DFT results

Formula & Case & Theory & Remark & Shortest Al-Al bond distance [angstrom] & Maximum bond distance r_max(Al–Al) [angstrom] & Al–Cl(ads) bond length [angstrom] \\
\hline
bare Al(111) & surface Al atom (bonded to 7 Al, and to Cl of the adsorbate; 0.3 Å above the adsorbate-free surface's top heavy atom; one of 2 alike) beside intact adsorbed Si2Cl6, coverage 0.91 per nm² & r²SCAN+rVV10 & partly dissociated, with a bond stretched by over 18%; at best metastable, as a reacted form is lower & 2.81 & 3.01 & 2.32 \\